Calculated properties

the reaction CoI* → Co* + I* on Co/Si-terminated CoSi(100)
functional: harmonic transition-state theory on RPBE//rev-vdW-DF2
log10 of the rate constant of the forward reaction in s⁻¹ at 200 °C: 4.2
log10 of the rate constant of the forward reaction in s⁻¹ at 300 °C: 5.6
log10 of the rate constant of the forward reaction in s⁻¹ at 400 °C: 6.7
common logarithm of the rate constant of the back reaction in s⁻¹ per site, at 300 °C and unit coverages: 11.7

*CH3CH2CH3 → *CH3CH2CH2 + *H over Rh(111)
functional: harmonic transition-state theory on r2SCAN+rVV10//rev-vdW-DF2
remark: the same calculation in rev-vdW-DF2 missed its lab check on barriers; the slab's lower magnetic state isn't used
log10 of the rate constant of the forward reaction in s⁻¹ at 200 °C: 7.3
log10 of the rate constant of the forward reaction in s⁻¹ at 300 °C: 8.2
log10 of the rate constant of the forward reaction in s⁻¹ at 400 °C: 8.8
common logarithm of the rate constant of the back reaction in s⁻¹ per site, at 300 °C and unit coverages: 7.4
log10 of the reactive uptake coefficient per gas-surface collision at T = 300 °C: -2.1

the reaction WCl6* + Zn* → WCl5* + ZnCl* on W(110)
functional: harmonic transition-state theory on optB88-vdW//rev-vdW-DF2
remark: the same calculation in rev-vdW-DF2 missed its lab check on barriers; only an estimate, as no saddle converged
log10 of the forward reaction rate per site in s⁻¹ at unit coverages and 200 °C: 12.8
log10 of the forward reaction rate per site in s⁻¹ at unit coverages and 300 °C: 12.7
log10 of the forward reaction rate per site in s⁻¹ at unit coverages and 400 °C: 12.6
common logarithm of the rate constant of the back reaction in s⁻¹ per site, at 300 °C and unit coverages: -15.6

reaction Al(Me-amd)(C2H5)* → Al(Me-amd)* + C2H5* on Al-terminated θ-CuAl2(001), Me-amd: N,N'-dimethylacetamidinate
functional: harmonic transition-state theory on optB88-vdW//rev-vdW-DF2
remark: the same calculation in rev-vdW-DF2 missed its lab check on barriers
log10 of the rate constant of the forward reaction in s⁻¹ at 200 °C: 3.4
log10 of the rate constant of the forward reaction in s⁻¹ at 300 °C: 5.0
log10 of the rate constant of the forward reaction in s⁻¹ at 400 °C: 6.1
common logarithm of the rate constant of the back reaction in s⁻¹ per site, at 300 °C and unit coverages: 7.2